Calculated properties

DFT-r2SCAN gives AlAg2S3 in Imm2 a ratio of absorption cross-section to particle volume for a small sphere suspended in water at wavelengths of 400 to 700 nm of 3.9 μm²/μm³ and a ratio of absorption cross-section to particle volume for a small sphere suspended in water at wavelengths of 700 to 1350 nm of 20 μm²/μm³.